First-principles data

Ta(CH₃OH)(CH₃O)₃N* → Ta(CH₃O)₃N* + CH₃OH* on the N-terminated ε-TaN(101̄1) surface | rev-vdW-DF2 | Ta-O separation at the saddle point for the dissociating bond: 3.08 Å | imaginary frequency of the transition state (magnitude, rigid slab): 78 cm^-1 | total net Bader charge of the adsorbed species in the TS geometry: -0.72 e | ZPE correction to the forward barrier: -0.08 eV